First-principles data

We ran PBEsol on perovskite-phase SrTiO₃ with Ba occupying 2 of the Sr sites and Hf occupying 2 of the Ti sites in 8 formula units (a single unstressed quasirandom cell of Cc symmetry, pseudocubic lattice parameters a ≤ b ≤ c) (remark: the same calculation in PBEsol on the r2SCAN+rVV10 structure missed its lab check) and found that its optical relative permittivity parallel to a is 5.57, its relative permittivity at optical frequencies for E ∥ b is 5.57 and its high-frequency relative permittivity parallel to the c axis is 5.32.

We ran LDA on a (101) superlattice of rutile TiO2 and GeO2 (1 and 3 cation planes in turn, stress-free, space group P21/c, the ideal rutile cell's axes) (remark: the same calculation in PBEsol on the r2SCAN+rVV10 structure missed its lab check) and found that its optical relative permittivity parallel to a is 5.04, its relative permittivity at optical frequencies for E ∥ b is 5.06 and its high-frequency relative permittivity parallel to the c axis is 5.45.

We ran PBEsol on Zr-doped Sr₅Ti₄O₁₃ (Ruddlesden-Popper phase, 1 Ti replaced per 2 formula units) (zero stress, P1, axes of the ideal RP cell with a ≤ b) (remark: the same calculation in PBEsol on the r2SCAN+rVV10 structure missed its lab check) and found that its optical relative permittivity parallel to a is 5.63, its relative permittivity at optical frequencies for E ∥ b is 5.63 and its high-frequency relative permittivity parallel to the c axis is 5.49.

We ran PBEsol on r2SCAN+rVV10 geometries on perovskite-phase BaTiO₃ with Nd occupying 2 of the Ba sites and Al occupying 2 of the Ti sites in 8 formula units (single SQS, zero stress, space group Cm, pseudocubic a ≤ b ≤ c) (remark: this method missed its lab check) and found that its optical relative permittivity parallel to a is 5.97, its relative permittivity at optical frequencies for E ∥ b is 5.83 and its high-frequency relative permittivity parallel to the c axis is 5.83.

When perovskite-phase SrZrO₃ with Sn occupying 2 of the Zr sites in 8 formula units (one quasirandom cell at its zero-stress lattice parameters, P21/m space group, pseudocubic axes ordered a ≤ b ≤ c) is calculated with LDA (remark: the same calculation in PBEsol on the r2SCAN+rVV10 structure missed its lab check), the optical relative permittivity parallel to a is 4.52, the relative permittivity at optical frequencies for E ∥ b is 4.56 and the high-frequency relative permittivity parallel to the c axis is 4.55.

When B1 MgO in which 1 Mg atoms are replaced by Sc and 1 O atoms by N, in 16 formula units (lowest-energy configuration found, zero stress, space group I4mm, pseudocubic axes with a ≤ b ≤ c) is calculated with PBEsol on r2SCAN+rVV10 geometries (remark: this method missed its lab check), the optical relative permittivity parallel to a is 3.38, the relative permittivity at optical frequencies for E ∥ b is 3.38 and the high-frequency relative permittivity parallel to the c axis is 3.50.

We ran PBEsol on perovskite-phase BaZrO₃ with Hf occupying 6 of the Zr sites in 8 formula units (one quasi-random cell, stress-free, space group Pmma, pseudocubic axes a ≤ b ≤ c) (remark: the same calculation in PBEsol on the r2SCAN+rVV10 structure missed its lab check; its symmetry isn't settled) and found that its optical relative permittivity parallel to a is 4.78, its relative permittivity at optical frequencies for E ∥ b is 4.78 and its high-frequency relative permittivity parallel to the c axis is 4.80.

We ran LDA on the Ruddlesden-Popper form of Sr₅Hf₄O₁₃ (zero-stress Cmc2_1 structure, axes as in the ideal tetragonal RP cell, a ≤ b) (remark: the same calculation in PBEsol on the r2SCAN+rVV10 structure missed its lab check) and found that its optical relative permittivity parallel to a is 4.34, its relative permittivity at optical frequencies for E ∥ b is 4.34 and its high-frequency relative permittivity parallel to the c axis is 4.30.

We ran LDA on perovskite-phase SrZrO₃ with Sn occupying 4 of the Zr sites in 8 formula units (one quasirandom cell at its zero-stress lattice parameters, P-1 space group, pseudocubic axes ordered a ≤ b ≤ c) (remark: the same calculation in PBEsol on the r2SCAN+rVV10 structure missed its lab check) and found that its optical relative permittivity parallel to a is 4.42, its relative permittivity at optical frequencies for E ∥ b is 4.45 and its high-frequency relative permittivity parallel to the c axis is 4.45.

When (Sc, W) co-doped rutile TiO₂ with 2 Sc and 1 W on Ti sites in 16 formula units (lowest-energy config. found, stress = 0, SG Cm, ideal rutile axes, a ≤ b) is calculated with LDA (remark: the same calculation in PBEsol on the r2SCAN+rVV10 structure missed its lab check; the rutile cell can't hold a distortion that may lower it), the optical relative permittivity parallel to a is 6.96, the relative permittivity at optical frequencies for E ∥ b is 6.96 and the high-frequency relative permittivity parallel to the c axis is 8.18.

We ran LDA on (Gd, Ta) co-doped rutile TiO₂ with 1 Gd and 1 Ta on Ti sites in 16 formula units (lowest-energy config. found, stress = 0, SG Cm, ideal rutile axes, a ≤ b) (remark: the same calculation in PBEsol on the r2SCAN+rVV10 structure missed its lab check; the rutile cell can't hold a distortion that may lower it) and found that its optical relative permittivity parallel to a is 7.06, its relative permittivity at optical frequencies for E ∥ b is 7.06 and its high-frequency relative permittivity parallel to the c axis is 8.26.

We ran LDA on perovskite SrTiO3 with 4 Nd for Sr and 4 Al for Ti in 8 formula units (one quasi-random cell, stress-free, space group Cc, pseudocubic axes a ≤ b ≤ c) (remark: the same calculation in PBEsol on the r2SCAN+rVV10 structure missed its lab check) and found that its optical relative permittivity parallel to a is 5.16, its relative permittivity at optical frequencies for E ∥ b is 5.29 and its high-frequency relative permittivity parallel to the c axis is 5.29.